Computed values

Compound & Case & Functional & Mean bond length of praseodymium atoms [angstrom] \\
\hline
polar orthorhombic (Pca21) ZrO$_2$ with Pr on 6.25% of the cation sites and compensating vacancies on 1.56% of the O sites & unstressed, disorder represented by a single Zr$_{30}$Pr$_2$O$_{63}$ quasirandom cell & r2SCAN+rVV10 & 2.366 \\